Computed values

We ran r2SCAN+rVV10 on a free-standing (110) film of 8 cation layers cut from tetragonal (P42/nmc) Hf0.5Zr0.5O2 (indexed on a 3.6 × 3.6 × 5.2 Å cell, Hf and Zr in alternate planes, bare) (remark: not checked against measurements; it may have no barrier to the lower form; only metastable) and found that its mean surface M–(μ_2-O) bond distance is 2.03 Å, its average q_Bader of surface O bound to 2 cations is -1.27 e, its mean surface M–(μ_3-O) bond distance is 2.08 Å, its average q_Bader of surface O bound to 3 cations is -1.32 e, its mean surface M–(μ_4-O) bond distance is 2.25 Å and its average q_Bader of surface O bound to 4 cations is -1.35 e.
We ran r2SCAN+rVV10 on a free-standing (100) slab of monoclinic (P21/c) ZrO₂ with 6 cation layers (biaxial strain ε = +1.5%, bare surfaces) (remark: not checked against measurements) and found that its mean surface M–(μ_2-O) bond distance is 1.98 Å, its average q_Bader of surface O bound to 2 cations is -1.21 e, its mean surface M–(μ_4-O) bond distance is 2.27 Å and its average q_Bader of surface O bound to 4 cations is -1.39 e.
We ran r2SCAN+rVV10 on a free-standing (111) film of 8 cation layers cut from polar orthorhombic (Pca21) HfO2 (polar axis c, with 1 × (OH⁻ added on the positive face and H⁺ added on the negative face) per 45 Å² cell) (remark: not checked against measurements) and found that its mean d(M–O_2c) at the P⁻ surface is 2.00 Å, its average Bader charge of O bonded to 2 cations at the negative polar face is -1.28 e, its mean d(M–O_3c) at the P⁻ surface is 2.14 Å, its average Bader charge of O bonded to 3 cations at the negative polar face is -1.33 e, its mean d(M–O_4c) at the P⁻ surface is 2.17 Å and its average Bader charge of O bonded to 4 cations at the negative polar face is -1.33 e.